Calculated properties

Se-for-N substitution at an N dangling-bond site back-bonded to two Si, near the Si4O5N2/Si(001) interface, 3.7 Å into the amorphous Si4O5N2 from interface 2
functional: DFT (r2SCAN)
remark: one site in one model; not checked against measurements
passivation reaction energy (negative if exothermic) exchanging atoms with trigonal Se and N2 molecules (Fermi level at mid-gap of Si): -0.49 eV

MoN (Pnma), Ca migration by the vacancy mechanism, on Mo's site, paired with a vacancy of Mo, axes b < c < a
functional: RPBE on r2SCAN geometries
remark: not checked against measurements; the perfect host can distort, which makes this less sure; a structure wasn't relaxed in its final electronic state; activation energies built on it missed their lab check
migration barrier (along [010]): 3.09 eV
upper bound on the migration barrier (within the (100) plane): 3.19 eV
upper bound on the migration barrier (in all three dimensions): 3.44 eV
top of the highest hop in which the guest moves (above the lowest guest-vacancy pair): 0.64 eV

HfZrO4 (Pc), Sb on Hf's site, net spin 1 μB at charge -2 and 0 μB at charge -3, in a metastable form at charge -3
functional: DD-r2SCAN
remark: one charge is never the lowest (negative U); the same atoms are lower as another defect; such values missed their lab check
vertical photoionization energy (electron release from charge -3): 2.19 eV

amorphous mixed oxide of indium, gallium and zinc in the atomic proportions 1:4:1, O atom (bonded to 2 Ga and 1 Zn; to 1 In, 2 Ga and 1 Zn without the defect; 1.93 Å from the defect) at an O vacancy (charge +2; the missing O was bonded to 1 In and 3 Ga; nearest metals Ga at 2.1 Å, Ga at 2.2 Å, Ga at 2.3 Å, In at 2.5 Å and Ga at 3.1 Å)
functional: DFT (r2SCAN)
remark: such values missed their lab check; a learned potential made the glass; includes a lasting rearrangement of the glass
quadrupole coupling C_Q of ¹⁷O: 5.25 MHz
field-gradient asymmetry η: 0.52

α-Al2O3(0001), hydroxylated, 15.3 bridging OH groups/nm², reaction O-AlMe(OiPr)* + O3 → O-AlMe(OCMe2-OOOH)* (oxidant's insertion; following O-H* + AlMe2(OiPr) → O-AlMe(OiPr)* + CH4; the grafted Al is bonded to one O and one OH of the surface), 1.37 nm² cell
functional: transition-state theory on HSE06-D3(BJ)//r2SCAN+rVV10
remark: not checked against measurements; a barrierless path may exist; a higher saddle may lie on the way; a lower path may exist; a spin crossing wasn't calculated; an electron probably moves on adsorption; its electronic state is in doubt; one determinant describes ozone poorly; the surface has already gained unpaired spins
log10 of the rate constant of crossing the barrier in s⁻¹ (from the adsorbed state, 100 °C): 1.1
log10 of the rate constant of crossing the barrier in s⁻¹ (from the adsorbed state, 200 °C): 3.6
log10 of the rate constant of crossing the barrier in s⁻¹ (from the adsorbed state, 300 °C): 5.2
log10 of the rate constant of crossing the barrier in s⁻¹ (from the adsorbed state, 400 °C): 6.3

α-cristobalite SiO2(101) with 4.9 single silanols per nm², C atom (in a molecule with no bond to the surface; bonded to 3 H and C; one of 3 alike) of intact adsorbed AsEt3, coverage 0.61 per nm²
functional: r2SCAN+rVV10
bond length C-H: 1.09 Å
bond length C-C: 1.52 Å
height above the adsorbate-free surface's top heavy atom: 1.7 Å

β-Si3N4(0001) covered with NH2 (6.0 nm⁻²) and NH (6.0 nm⁻²), band of the antisymmetric deformation of CH3 bonded to O (4 modes per cell) at the reacting site after the step N-H* + Si(nPr)(OMe)3 → N-Si(nPr)(OMe)2* + MeOH, 1.5 nm² cell
functional: DFT (PBEsol)
remark: not checked against measurements; the product may have lower forms; rough, from few k-points
infrared intensity (per cell, summed over both in-plane directions): 29 km/mol

the reaction HCHO* → CH2* + O* on Ir(111) precovered with 3.1 acac per nm², 1.61 nm² cell, acac: acetylacetonate
functional: rev-vdW-DF2
remark: this method missed its lab check on clean surfaces' barriers; the layer rearranges into a higher form than its reference, and a lower one may exist; the layer has a lower arrangement that the search missed; the barrier may be too high, as the path starts above the reactants' lowest state; the search may have missed a lower arrangement of the layer
activation barrier from the adsorbed reactant: 1.46 eV

H3PO4-mediated Si–O bond hydrolysis in SiF3–OSiH3 (SiO2 cluster model) in water, 3 further explicit waters, etchant at 1 mol/L, associative path
functional: r2SCAN-D4/SMD//B3LYP-D4
remark: this method missed its lab check
Gibbs energy of the product complex relative to the separated reactants (25 °C): 17.6 kJ/mol

amorphous In-Zn mixed oxide with a molar In-to-Zn ratio of 1:1, O atom (bonded to 2 In and 2 Zn at 1.94 to 2.21 Å), defect-free, quenched sample 6
functional: r2SCAN with semicore states
remark: such values missed their lab check; a learned potential made the glass
quadrupole coupling C_Q of ¹⁷O: -1.51 MHz

cuprite (Cu2O), P diffusing interstitially, path: the lowest for long-range travel, charge +1
functional: DFT (PBEsol)
remark: not checked against measurements
migration barrier: 1.13 eV

4H-SiC (P63mc), O on C's site next to a vacancy of C, on the hexagonal site of C and the quasi-cubic site of C, net spin 1 μB at charge +3 and 0 μB at charge +2
functional: DFT (r2SCAN)
remark: one charge is never the lowest (negative U); the pair isn't bound at some charges; one charge would lose its carrier to a band; such values missed their lab check
relaxation energy (charge +3, from the geometry of charge +2): 0.49 eV
Huang Rhys factor (charge +3, from the geometry of charge +2): 10
effective phonon energy (charge +3, along the +3/+2 configuration coordinate): 43 meV
relaxation energy (charge +2, from the geometry of charge +3): 0.55 eV
Huang Rhys factor (charge +2, from the geometry of charge +3): 10
effective phonon energy (charge +2, along the +3/+2 configuration coordinate): 49 meV

B1-phase Zn0.67Mg0.33O with Sr occupying 16.7% of cation sites, stress-free, one quasi-random Zn24Mg16Sr8O48 cell
functional: r2SCAN+rVV10
volume per cation site: 21.87 Å³

ZnTe (F-43m), Sn on the Zn site, net spin 0 μB at charge +2 and 1 μB at charge +1
functional: HISS
remark: this method missed its lab check
transition level above valence band (+2/+1): 0.94 eV
transition level below conduction band (+2/+1): 1.69 eV

bare In0.5Ga0.5As(110), etch step *Ga + *AsH2 + HF(g) → *Ga-F + AsH3(g) (HF turning AsH2 into AsH3, with its F going to Ga; once the site has reacted with 2 HF), 1.46 nm² cell
functional: RPBE//r2SCAN+rVV10
remark: not checked against measurements; other bonds change too; the alloy is an ordered stand-in
reaction energy (from the separated reactants to the separated products, at the best site found): 0.21 eV

amorphous In-Ga mixed oxide with a molar In-to-Ga ratio of 1:1, Ga atom (bonded to 4 O; to 5 O without the defect; 2.38 Å from the defect) at an O vacancy holding one H (charge +1; as H on metal; the missing O was bonded to 1 In and 2 Ga; nearest metals Ga at 1.9 Å, In at 2.2 Å, Ga at 2.4 Å, Ga at 2.9 Å and Ga at 3.5 Å)
functional: DFT (r2SCAN)
remark: not checked against measurements; a learned potential made the glass; without the cell's charged background, about 0.2 eV higher per unit of positive charge; with the core hole its sign may differ
initial-state Ga 1s binding-energy shift (relative to its element's mean in the defect-free film): 0.62 eV
initial-state Ga 1s binding-energy shift (relative to the same atom without the defect): 0.52 eV

Bi–K co-substituted SrHfO3 perovskite, 1 Bi + 1 K on Sr sites in a 8-f.u. cell, lowest arrangement found, stress-free, space group Pm
functional: DFT (LDA)
remark: not checked against measurements
calculated band gap: 4.0 eV

GaAs(110) slab with each top Ga terminated by a single OH and each top As by a single H, surface O atom (bonded to H and Ga, and to Zn of the adsorbate; level with the adsorbate-free surface's top heavy atom) beside the adsorbed product of the step O-H* + ZnEt2 → O-ZnEt* + C2H6, coverage 0.74 per nm²
functional: r2SCAN ΔSCF on r2SCAN+rVV10 geometries
remark: its lab check passed, but had no case like this; the surface is metastable, as it has a lower form; the product may have lower forms
core-level O 1s binding energy (from the vacuum level of the adsorbate-free surface, calibrated to one measured line): 536.29 eV

Mo2C (Pbcn), Re in an interstitial position
functional: RPBE on r2SCAN geometries
remark: not checked against measurements; it pushes an atom of Mo off its site
solution energy (against bulk Re): 6.05 eV

F-terminated monoclinic HfO2(001) (7.6 bridging F/nm²), C atom (bonded to H and 2 C) of intact adsorbed acetylacetone (enol), coverage 0.95 per nm²
functional: PBEsol ΔSCF on r2SCAN+rVV10 geometries
remark: its lab check passed, but had no case like this; one of several forms of this termination; the surface is metastable, as it has a lower form
core-level C 1s binding energy (from the vacuum level of the adsorbate-free surface, calibrated to one measured line): 290.79 eV

wurtzite AlN (P63mc), Li–Ca defect pair (Li_Al–Ca_Al), charge -2, spin 1/2, about Cs symmetry, nucleus: Al with 4 N at 1.86 to 1.90 Å, 4.5 Å from the atom with the most spin, mean of 2 alike
functional: DD-PBE0 on HSE06 geometries
quadrupole coupling eQVzz/h of ²⁷Al: 2.99 MHz
net spin on the atom (in its Voronoi cell): 0.003 electrons

Hf(CH3O)(ads) on HfN(100) with Hf/N termination
functional: rev-vdW-DF2
net Bader charge on the adsorbate: -0.02 e
work function change on adsorption (one adsorbate per 1.03 nm²): -0.07 eV
highest harmonic wavenumber of the adsorbate: 2976 cm-1

Cu (Fm-3m), (111) cleavage through a layer of substitutional S on Cu sites, 9.04 S per nm² or 1 per 2 primitive cells of the plane, neutral cell, cut between atomic planes 2.06 Å apart
functional: RPBE on rescaled r2SCAN geometries
remark: not checked against measurements
change in the rigid work of separation per S atom (from the pure crystal's): -1.07 eV
peak traction (in rigid separation, estimated at r2SCAN's peak opening): 7.42 GPa
relative change in the peak traction (from the pure crystal's, estimated at r2SCAN's peak opening): -57.2 %

baddeleyite (ZrO2), Se on the O site, charge -1, spin 1/2, on the O site with 3 Zr at a mean 2.09 Å, about C1 symmetry, nucleus: Zr with 7 O at 2.06 to 2.31 Å, 5.59 Å from the atom with the most spin
functional: hybrid DFT (HSE06)
net spin on the atom (in its Voronoi cell): 0.004 electrons
net s spin on the atom (in its PAW sphere): 0.001 electrons
net d spin on the atom (in its PAW sphere): 0.003 electrons

bare Ge(100) in the p(2×2) buckled-dimer reconstruction, C atom (in CH3; bonded to 3 H, and to Ge of the surface) of reacted Pt(MeCp)Me3 (split into C8H13Pt (on Ge) and CH3 (on Ge)), coverage 0.78 per nm²
functional: r2SCAN+rVV10
remark: other products may be lower
bond length C-H: 1.09 Å
bond length C-Ge (to the surface): 1.98 Å
height above the adsorbate-free surface's top heavy atom: 1.4 Å

RhCl on P/Rh(211) at an P precoverage of 3.7 atoms/nm², 1.07 nm² cell
functional: r2SCAN+rVV10//rev-vdW-DF2
remark: the same calculation in rev-vdW-DF2 missed its lab check on clean surfaces; the slab's lower magnetic state isn't used
formation energy (against Rh(s), HCl(g) and H2(g)): -0.92 eV
change in adsorption energy from the clean surface (positive if weaker): 0.46 eV

amorphous Al3O3N, reaction Al-O + HCl → Al-Cl + H-O of one molecule with one Al-O bond, at one 1.95 Å bond picked for a low transition state, with the attacked Al bonded to 4 O and 1 N, and the leaving O to 3 Al at angles of 109° and 138° to the bond, in the product
functional: r2SCAN+rVV10
remark: a learned potential made the glass; other bonds change too; the molecule falls apart with no barrier
distance from the attacked Al to the leaving O: 2.79 Å
distance from the attacked Al to the molecule's Cl: 2.40 Å
distance from the molecule's Cl to the transferred H: 1.89 Å
distance from the leaving O to the transferred H: 0.99 Å

amorphous mixed oxide of indium, gallium and zinc in the atomic proportions 1:3:2, Zn atom (bonded to 5 O; 3.90 Å from the defect) at an O vacancy with one H 3.6 Å away (charge -1; as H on metal; the missing O was bonded to 1 Ga and 3 Zn; the metals nearest to the vacant site are Zn at 1.2 Å, Ga at 1.6 Å, Zn at 2.4 Å, Ga at 3.0 Å and Ga at 3.5 Å)
functional: LAK on r2SCAN geometries
remark: such values missed their lab check; a learned potential made the glass; metals trap two of the electrons, and in HSE06 such forms are almost never as stable as charge +1
quadrupole coupling C_Q of ⁶⁷Zn: 28.9 MHz

Ta2AlC (P63/mmc), In on the C site
functional: DFT (r2SCAN)
remark: not checked against measurements
solution energy (against bulk In and diamond): 9.72 eV

wurtzite GaN (P63mc), N–Fe defect pair (N_i–Fe_Ga), charge 0, spin 2, about Cs symmetry, nucleus: Ga with 4 N at 1.92 to 1.93 Å, 3.34 Å from the atom with the most spin, mean of 2 alike
functional: PBEsol on HSE06 geometries
quadrupole coupling eQVzz/h of ⁶⁹Ga: 17.6 MHz
net spin on the atom (in its Voronoi cell): 0.013 electrons

the reaction AlCl3* → AlCl2* + Cl* on Al-terminated RuAl(100) precovered with 5.6 Cl per nm², 1.07 nm² cell
functional: optB88-vdW//rev-vdW-DF2
remark: the same calculation in rev-vdW-DF2 missed its lab check on clean surfaces' barriers; the saddle has no imaginary mode on a rigid slab; the search may have missed a lower arrangement of the layer; the clean surface's value is doubtful
energy of the transition state less that on the clean surface, both relative to the gas: 0.50 eV

gaseous RuH(iPr-amd)(CO)2, name: dicarbonyl(N,N'-diisopropylacetamidinato)hydridoruthenium
functional: binary-encounter-Bethe (BEB) theory on Hartree-Fock orbitals with an ωB97M-V threshold
remark: not checked against measurements
total electron-impact ionization cross section at 8 eV: 0.145 Å²
total electron-impact ionization cross section at 10 eV: 0.566 Å²
total electron-impact ionization cross section at 12 eV: 1.25 Å²
total electron-impact ionization cross section at 15 eV: 3.76 Å²
total electron-impact ionization cross section at 20 eV: 10.4 Å²
total electron-impact ionization cross section at 30 eV: 21.5 Å²